First-principles data

cristobalite silica (P41212)
functional: r2SCAN
D_calc: 2.32 g/cc
formation energy ΔE_cp relative to the most competing phases: 7 meV/atom
cohesive energy: 6.46 eV/atom
experimental value: density = 2.3 g/cm³ (cristobalite, tetragonal), cohesive energy = 6.4 eV per atom (α-cristobalite)

Cu2MoO4 (I-42d)
functional: r²SCAN+U
D_calc: 5.07 g/cc
formation energy ΔE_cp relative to the most competing phases: 46 meV/atom

9R-BaRuO3 (R-3m)
functional: r2SCAN
D_calc: 6.89 g/cc
formation energy ΔE_cp relative to the most competing phases: -25 meV/atom
cohesive energy: 5.41 eV/atom
electronic density of states at the Fermi level N(E_F): 0.19 per eV per atom

Mg3GeSb4(BF4)4F18 (P1)
functional: r²SCAN+rVV10
D_calc: 3.72 g/cc
formation energy ΔE_cp relative to the most competing phases: 28 meV/atom
cohesive energy: 4.64 eV/atom

Cd3Zn17O20 (P-4)
functional: HSE06
D_calc: 5.88 g/cc
formation energy ΔE_cp relative to the most competing phases: 24 meV/atom

Hg2AsP3 (P21)
functional: r²SCAN+rVV10
D_calc: 6.65 g/cc
formation energy ΔE_cp relative to the most competing phases: 26 meV/atom
cohesive energy: 2.50 eV/atom

ordered Mg0.625Zn0.375Se2 (R-3)
functional: r2SCAN
D_calc: 4.99 g/cc
formation energy ΔE_cp relative to the most competing phases: 53 meV/atom
cohesive energy: 3.01 eV/atom

LiIrTe (P63/mmc)
functional: r²SCAN+rVV10
D_calc: 11.23 g/cc
formation energy ΔE_cp relative to the most competing phases: 686 meV/atom
cohesive energy: 3.90 eV/atom
electronic density of states at the Fermi level N(E_F): 0.60 per eV per atom